| formula | symmetry | case | functional | remark | drop in κ_lat at T = 300 K [%] | excess thermal resistivity at 300 K [m K/kW] |
|---|---|---|---|---|---|---|
| 3C-SiC | No. 216 | F(i), charge state -1, free-carrier scattering neglected, defect concentration 1 × 10²⁰ cm⁻³ | r2SCAN + T-matrix and Boltzmann transport | this method missed its lab check on dopants that give free carriers; the defect's scattering is probably a little low; may not be converged in the phonon mesh | 38 | 1.2 |